Simulation summary

- Ge3Bi2Te6 in R3m, external pressure of 2 GPa: rVV10 density of electronic states g(E) within roughly 0.4 eV on either side of the Fermi level 0.256 states/eV per atom
- Ag5Te2Se in C2/c: v2-sregTM (remark: doubtful: the average over energy may be far from the value at the Fermi level itself, and can even change the other way) density of electronic states g(E) within roughly 0.4 eV on either side of the Fermi level 0.377 states/eV per atom
- Sc3Sb2Te in C2/c: SCAN+rVV10 density of electronic states g(E) within roughly 0.4 eV on either side of the Fermi level 0.429 states/eV per atom
- TaWS3Se in P3m1: LAK density of electronic states g(E) within roughly 0.4 eV on either side of the Fermi level 0.325 states/eV per atom
- Nb8AlCo3Mo4 in Pm-3m: r2SCAN density of electronic states g(E) within roughly 0.4 eV on either side of the Fermi level 0.674 states/eV per atom, spin polarization ratio near the Fermi energy 19.91 %, maximum local spin moment 1.491 Bohr magnetons
- MgY5Mn3Ni3 in Imm2, on the lattice of MgSc5Mn3Ni3: HISS density of electronic states g(E) within roughly 0.4 eV on either side of the Fermi level 0.284 states/eV per atom, spin polarization ratio near the Fermi energy 42.94 %, maximum local spin moment 4.125 Bohr magnetons
- MoTa2SnSe8 in P2/m: PBEsol density of electronic states g(E) within roughly 0.4 eV on either side of the Fermi level 0.305 states/eV per atom
- Mg8Pt4Pd2ZnAu in P2/m: HSE12s density of electronic states g(E) within roughly 0.4 eV on either side of the Fermi level 0.297 states/eV per atom
- MnIn12 in Im-3: PBEsol density of electronic states g(E) within roughly 0.4 eV on either side of the Fermi level 0.516 states/eV per atom, spin polarization ratio near the Fermi energy -18.38 %, maximum local spin moment 3.532 Bohr magnetons
- SnGeSeTe3 in Cmc21: r²SCAN+D3(BJ) density of electronic states g(E) within roughly 0.4 eV on either side of the Fermi level 0.273 states/eV per atom
- MgFe6As4 in P-6m2: AM05 density of electronic states g(E) within roughly 0.4 eV on either side of the Fermi level 1.132 states/eV per atom, spin polarization ratio near the Fermi energy -20.90 %, maximum local spin moment 1.447 Bohr magnetons
- W3ZrS7Te in P3m1, external pressure of 2 GPa: revTPSS (remark: doubtful: the average over energy may be far from the value at the Fermi level itself, and can even change the other way) density of electronic states g(E) within roughly 0.4 eV on either side of the Fermi level 0.157 states/eV per atom
- Nb4Mo2Si3Ge in Imma: PBEsol density of electronic states g(E) within roughly 0.4 eV on either side of the Fermi level 0.634 states/eV per atom, energy relative to the ordered Amm2 structure 2.020 meV per atom
- MnFe4Pt3Pd4 in Pmmm: PBEsol (remark: not the ground state) density of electronic states g(E) within roughly 0.4 eV on either side of the Fermi level 0.921 states/eV per atom, spin polarization ratio near the Fermi energy -39.49 %, maximum local spin moment 3.604 Bohr magnetons
- TaVPt2 in P4/mmm: HLE17 density of electronic states g(E) within roughly 0.4 eV on either side of the Fermi level 0.912 states/eV per atom
- RuPN in P21/c: N12 density of electronic states g(E) within roughly 0.4 eV on either side of the Fermi level 0.368 states/eV per atom
- Ta9Nb2 in C2/m: PBEsol density of electronic states g(E) within roughly 0.4 eV on either side of the Fermi level 1.329 states/eV per atom
- Ru4PtNi in Pm, ordered Pm structure: PBEsol density of electronic states g(E) within roughly 0.4 eV on either side of the Fermi level 1.153 states/eV per atom, energy relative to the ordered Amm2 structure -7.191 meV per atom
- Ba2Mg6PbSi2 in Cm: v2-sregTM density of electronic states g(E) within roughly 0.4 eV on either side of the Fermi level 0.384 states/eV per atom
- HfMo3Se2Te6 in P3m1, -1.2% axial strain in the [0001] direction: rev-vdW-DF2 density of electronic states g(E) within roughly 0.4 eV on either side of the Fermi level 0.283 states/eV per atom
- TaSn3SSe7 in P3m1: r²SCAN+D3(BJ) density of electronic states g(E) within roughly 0.4 eV on either side of the Fermi level 0.207 states/eV per atom
- Pt2S2SeTe in P21/m: optB88-vdW density of electronic states g(E) within roughly 0.4 eV on either side of the Fermi level 0.275 states/eV per atom
- In2Al4N3P3 in P3m1: N12 density of electronic states g(E) within roughly 0.4 eV on either side of the Fermi level 0.048 states/eV per atom
- Hf4Si5Ge3 in Cm: r2SCAN density of electronic states g(E) within roughly 0.4 eV on either side of the Fermi level 0.280 states/eV per atom